Calculated properties

free-standing α-Al2O3(11-20) slab (corundum, R-3c) with 6 cation layers, indexed on a 4.8 × 4.8 × 13.0 Å cell, with 1 NH3 taken up on each face per 36 Å² cell by r2SCAN+rVV10 (remark: not checked against measurements) -> effective coordination number in cation layer 1 from the surface, averaged over both faces 4.8, effective coordination number in cation layer 2 from the surface, averaged over both faces 5.8, effective coordination number in cation layer 3 from the surface, averaged over both faces 5.8
I-adsorbed Ag(111) (θ = 4.6 I/nm², initially adsorbate-free surface), reaction HI(g) → I(surface) + 1/2 H2(g), 0.86 nm² cell by rev-vdW-DF2//r2SCAN+rVV10 (remark: r2SCAN+rVV10 missed its lab check) -> coverage-averaged reaction energy, 0 → this coverage -1.55 eV
substitutional Cl on the O site in amorphous In-Ga-O (In:Ga = 1:2), at an O site originally bonded to Ga at 1.82 Å, In at 2.10 Å, In at 2.21 Å, Fermi level at the conduction band minimum, against ½Cl2 and ½O2 by DFT-HSE06 (remark: a learned potential made the glass; not checked against measurements; one site in one model) -> energy of formation for charge state +1 1.44 eV
MoO(NH2)Cl3* → MoOCl3* + NH2* on the Mo/N-terminated β-Mo2N(001) surface by harmonic transition-state theory on optB88-vdW//rev-vdW-DF2 (remark: the same calculation in rev-vdW-DF2 missed its lab check on barriers) -> base-10 logarithm of the forward reaction rate constant in s⁻¹ at 200 °C 4.4, base-10 logarithm of the forward reaction rate constant in s⁻¹ at 300 °C 5.9, base-10 logarithm of the forward reaction rate constant in s⁻¹ at 400 °C 7.0, log10(k_rev/s⁻¹) at 300 °C, per site at unit coverages 4.0
rearranged hydroxylated hexagonal La2O3(0001) surface with OH groups, after substitution of Br for 0.8 OH per nm², reaction OH(surface) + 1/2 Br2(g) → Br(surface) + 1/2 O2(g) + 1/2 H2(g), 1.20 nm² cell by RPBE//r2SCAN+rVV10 (remark: not checked against measurements) -> coverage-averaged reaction energy, 0 → this coverage 0.74 eV
the reaction H2* → 2 H* on Ru(0001) precovered with 0.6 cymene per nm², 1.59 nm² cell, cymene: p-cymene by rev-vdW-DF2 (remark: not checked against measurements) -> reaction energy for separately adsorbed reactants and products -0.64 eV
amorphous multicomponent oxide with In, Ga and Zn cations in a mole ratio of 5:1:6, O atom (bonded to 4 Zn; 3.30 Å from the defect) at an O vacancy holding one H (charge -1; as H on metal; the missing O was bonded to 1 In, 1 Ga and 1 Zn; nearest metals Ga at 1.8 Å, Zn at 2.1 Å, In at 2.7 Å, In at 3.0 Å and Zn at 3.0 Å) by HSE06 on r2SCAN geometries (remark: such values missed their lab check; a learned potential made the glass; it may ionize in a larger cell; metals trap two of the electrons, and in HSE06 such forms are almost never as stable as charge +1; includes a lasting rearrangement of the glass) -> ¹⁷O quadrupole coupling constant (C_Q) 2.19 MHz
Sc-substituted wurtzite GaN (8.33% cation-site substitution), (0001) film at -2% biaxial strain, one quasi-random Ga44Sc4N48 cell, single domain by DFT-r2SCAN (remark: not checked against measurements) -> elastic modulus C11 366 GPa, elastic modulus C12 161 GPa, elastic modulus C13 114 GPa, elastic modulus C33 395 GPa, elastic modulus C44 85 GPa
gas-phase ion-pair formation e⁻ + BMe2(OAc) → BMe2⁺ + OAc⁻ + e⁻ by ωB97M-V//ωB97X-D3(BJ) (remark: not checked against measurements) -> thermochemical threshold at 0 K 8.47 eV
S in place of one Si atom 4.2 Å below the Si-terminated MnP-type RhSi(011) surface, axes b < a < c by rev-vdW-DF2 (remark: run without spin, though it may be magnetic) -> vertical position of S above the clean surface's outermost atoms -4.21 Å, distance of S from the ideal lattice position 0.14 Å, d_min(S–Rh) 2.40 Å, d_min(S–Si) 2.77 Å, Bader effective charge of S -0.40 e, maximal displacement magnitude among host atoms 0.19 Å
hydrolysis in liquid water of the Si–C linkage of a Si(OSiH3)(OH)2-CH3 cluster representing a low-dielectric-constant organosilicate, 3 further explicit waters, in pure water, associative path by LC-ωPBE-D3(BJ)/SMD//B3LYP-D4 (remark: this method missed its lab check; a lower path may exist) -> Δ‡G at 25 °C (greatest increase from the reactants or any preceding local minimum) 202.6 kJ mol⁻¹, log10 of the pseudo-first-order Eyring rate constant per bond in s⁻¹ at 25 °C in pure water -22.7
one K atom on free-standing graphene with a divacancy whose 4 rim atoms are replaced by N and O in turn, at the transition state for passing through by r2SCAN+rVV10 (remark: the top is a crossing of two electronic states) -> minimum K–C separation 2.69 Å, sheet distortion energy (E_dist) 2.57 eV
the gas-phase ion-pair formation e⁻ + (CH2SiH3)2 → SiH3CH2CH2⁺ + SiH3⁻ + e⁻, parent molecule: 1,4-disilabutane by PBE0-D3(BJ)//ωB97X-D3(BJ) (remark: not checked against measurements) -> thermochemical threshold at 0 K 9.14 eV
InGaZnO4 quenched into the amorphous state at 270 K ps⁻¹, O atom (bonded to 2 In and 2 Ga; 3.61 Å from the defect) at an O vacancy holding one H (charge +1; as H on metal; the missing O was bonded to 1 In and 2 Zn; nearest metals Zn at 1.8 Å, In at 2.2 Å, Zn at 2.3 Å, In at 2.8 Å and Ga at 3.1 Å) by DFT-r2SCAN (remark: not checked against measurements; a learned potential made the glass; includes a lasting rearrangement of the glass; without the cell's charged background, about 0.2 eV higher per unit of positive charge; with the core hole its sign may differ) -> O 1s BE shift (initial state only) vs. mean O BE of the defect-free film 0.20 eV, initial-state O 1s core-level binding energy shift relative to the same atom in the defect-free structure -0.36 eV
atomic H adsorbed on Al/Ni-terminated NiAl(110) precovered with 2.4 (Cp) per nm², 1.64 nm² cell by RPBE//rev-vdW-DF2 (remark: the same calculation in rev-vdW-DF2 missed its lab check on clean surfaces; the search may have missed a lower arrangement of the layer) -> formation energy relative to H2(g) -0.15 eV
Si(100)-(2×1), with one F on each dimer atom, etch step (*Si)2(*SiF)Si• + HCl(g) → (*Si)2(*SiF)SiCl + H(g) (the dangling bond taking Cl from HCl), 1.18 nm² cell by r2SCAN+rVV10 (remark: its k-points omit Γ, so the gap may be too wide) -> lowest unoccupied energy level of the slab relative to vacuum after the reaction step and removal of any gaseous product -5.24 eV
gallium nitride, Ge_N defect, net spin 0 μB at charge +5 and 1 μB at charge +4, in a metastable form at charge +5 by DFT-r2SCAN (remark: it has rearranged away from the named sites; the same atoms are lower as another defect; one charge is never the lowest (negative U); an unsure charge correction; one charge would lose its carrier to a band; such barriers missed their lab check, and real ones can be far lower) -> hole capture barrier E_b (classical, CCD, initial charge state q = +4) 0.61 eV, activation barrier for capture of a hole at charge +4, Marcus model 0.61 eV
Cl/W(110) at a coverage of 10.6 atoms/nm², recoil ejection of Cl from the surface, kick along the outward normal to the Cl atom, which has 1 Cl-W bond to the surface and is outermost, 0.85 nm² cell at 0 K by DFT-r2SCAN -> d(Cl–W) for the bond to the surface before the kick 2.38 Å, q(Cl) of the kicked atom (Bader partitioning, before recoil) -0.56 e, average Bader charge on the bonded W neighbours prior to recoil 0.35 e
polar orthorhombic (Pca21) ZrO2 with N on 3.12% of the anion sites and F on 3.12% of the anion sites, stress-free, Zr32O60N2F2 cell by r2SCAN+rVV10 -> theoretical density 6.010 g/cm^3, effective polar optical phonon frequency 310 cm^-1
clean m-HfO2(001), surface O atom (bonded to H and 2 Hf; donating an H bond to O; level with the adsorbate-free surface's top heavy atom) beside reacted MeOH (split into CH3O (on Hf) and H (on O)), coverage 0.95 per nm² by PBEsol ΔSCF on r2SCAN+rVV10 geometries (remark: its lab check passed, but had no case like this; the surface is metastable, as it has a lower form; other products may be lower) -> O 1s core ionization energy (relative to the vacuum level of the surface with no adsorbate, calibrated using one experimental peak) 537.45 eV, O 1s core-level shift with respect to the substrate line 1.27 eV
gas-phase dissociation Hf(tBu)Cl3⁻ → Hf(tBu)Cl2⁻ + Cl by ωB97M-V//ωB97X-D3(BJ) (remark: not checked against measurements) -> E_diss at 0 K 5.25 eV
*HCOOH → *COOH + *H over Cu(111) by optB88-vdW//rev-vdW-DF2 (remark: the same calculation in rev-vdW-DF2 missed its lab check) -> forward activation barrier from the adsorbed reactant 1.25 eV, TS energy vs. gas-phase reactant 0.78 eV
gaseous MoO2(CH3CH(CH3)O)Br by ωB97X-D3(BJ) -> total dipole moment 4.13 D
beta-Si3N4 (0001) surface, 6.0 NH2/nm² + 6.0 NH/nm², reaction N-SiH3* + NH3 → N-SiH2(NH2)* + H2 (co-reactant's ligand exchange; following N-H* + SiH3(NiPr2) → N-SiH3* + HNiPr2; the grafted Si is bonded to one NH of the surface), 1.50 nm² cell by transition-state theory on ωB97M-V//r2SCAN+rVV10 (remark: r2SCAN+rVV10 missed its lab check on barriers) -> log10 of the number of barrier crossings per second per free site from the gas at 1 Torr, 100 °C -16.3, log10 of the number of barrier crossings per second per free site from the gas at 1 Torr, 200 °C -12.7, log10 of the number of barrier crossings per second per free site from the gas at 1 Torr, 300 °C -10.4, log10 of the number of barrier crossings per second per free site from the gas at 1 Torr, 400 °C -8.8, log10 k_ads→TS (k in s⁻¹) at 100 °C -9.8, log10 k_ads→TS (k in s⁻¹) at 200 °C -5.8